DFT results

When a (110) film of InZnPt (thickness: approx. 11 Å) is calculated with r2SCAN, the electron work function is 4.37 eV.
When Ir3U (111) (Pm-3m, cubic) (thickness t = 9.2 Å) is calculated with HSEsol, the electron work function is 4.31 eV.
When AlCo2Mo (110) (P4/mmm, tetragonal) (thickness t = 3.8 Å) is calculated with r2SCAN, the electron work function is 4.60 eV.
We ran PBEsol on RhCaSi (100) (P4/nmm, tetragonal) (thickness t = 10.2 Å) and found that its electron work function is 3.45 eV.
When Ag6Y2Ca (10-10) (P6/mmm, hexagonal) (thickness t = 7.0 Å) is calculated with r2SCAN, the electron work function is 3.79 eV.
When a (001) film of Au2Ag3Zn6 (about 10 Å thick (on the ordered crystal's own axes)) is calculated with r2SCAN, the electron work function is 4.54 eV.
We ran r2SCAN+SOC on the (110) surface of MgZr2Pt (P4mm) (11.7 Å film) and found that its electron work function is 3.88 eV.
We ran LDA on Mg2Ba3 (101) (P4/mmm, tetragonal) (thickness t = 12.6 Å) and found that its electron work function is 1.40 eV.
When a sheet of NbZr3Te8 (R-3m, rhombohedral) (1L nanosheet) is calculated with r2SCAN+D3(BJ) (remark: doubtful), the electron work function is 4.85 eV.
We ran LDA on RhRuHf2 (110) (P4/mmm, tetragonal) (thickness t = 6.8 Å) and found that its electron work function is 4.54 eV.
We ran r2SCAN+D3(BJ) on ZrYP2 (10-10) (R-3m, rhombohedral) (thickness t = 7.7 Å) and found that its electron work function is 3.84 eV.
We ran PBEsol on CrMo4 (110) (I4/m, tetragonal) (thickness t = 9.7 Å) and found that its electron work function is 4.11 eV.
When Pd3Co5 (11-20) (R3m, rhombohedral) (thickness t = 3.9 Å) is calculated with r2SCAN, the electron work function is 4.47 eV.
When the (001) surface of ZrIr2Si (Cmcm) (6.9 Å film) is calculated with vdW-DF, the electron work function is 3.76 eV.
When a (001) film of VHf4C5 (thickness ≈ 11 Å, indexed as {100} in the underlying cubic cell, Si substituted for the outermost C) is calculated with rev-vdW-DF2, the electron work function is 4.46 eV.
We ran PBEsol on PtMo2C (10-10) (P-3m1, trigonal) (thickness t = 5.0 Å) and found that its electron work function is 4.37 eV.
We ran vdW-DF2 on Pt8Co (100) (I4/mmm, tetragonal) (thickness t = 8.2 Å) and found that its electron work function is 5.66 eV.
When Zn3WZr4 (110) (P4/mmm, tetragonal) (thickness t = 11.8 Å) is calculated with HSEsol, the electron work function is 4.31 eV.
We ran vdW-DF3-opt2 on Co4MgGe6 (001) (I-42m, tetragonal) (thickness t = 4.3 Å) and found that its electron work function is 5.09 eV.
We ran PBEsol on the (111) surface of YbSn3 (Pm-3m) (8.0 Å film) and found that its electron work function is 3.86 eV.
When the (11-20) surface of ScS (P63/mmc) (9.0 Å film) is calculated with PBEsol, the electron work function is 2.97 eV.
When Al3Rh2Mn (101) (P4/mmm, tetragonal) (thickness t = 11.2 Å) is calculated with PBEsol, the electron work function is 4.20 eV.
We ran PBEsol on NiCo (11-20) (P-6m2, hexagonal) (thickness t = 6.1 Å) and found that its electron work function is 4.54 eV.
We ran r2SCAN on a (10-10) film of CaAg2In (about 8 Å thick (on the ordered crystal's own axes)) and found that its electron work function is 3.38 eV.
We ran PBEsol on Ga2Rh2Sr (010) (Fddd, orthorhombic) (thickness t = 7.8 Å) and found that its electron work function is 3.93 eV.
When Sc4AsTe3 (100) (I4/mmm, tetragonal) (thickness t = 14.2 Å) is calculated with LDA, the electron work function is 3.66 eV.
We ran PBEsol on the (0001) surface of La2Pd6B (R-3m) (5.1 Å film) and found that its electron work function is 3.71 eV.
When Cu4RuY5 (101) (P4/mmm, tetragonal) (thickness t = 10.0 Å) is calculated with HSE06, the electron work function is 3.39 eV.
When a (001) film of PdRh4 (≈14-Å-thick layer, film plane {110} in the underlying cubic frame) is calculated with r2SCAN, the electron work function is 4.79 eV.
We ran r2SCAN+rVV10+SOC on a sheet of PbBi2Po4 (R-3m) (1 layer) (remark: doubtful) and found that its electron work function is 4.42 eV.
When Pd2Mo3N (001) (P4_132, cubic) (thickness t = 8.5 Å) is calculated with HSE03, the electron work function is 4.28 eV.
When the (110) surface of V8Au (I4/mmm) (6.3 Å film) is calculated with r2SCAN+SOC, the electron work function is 4.68 eV.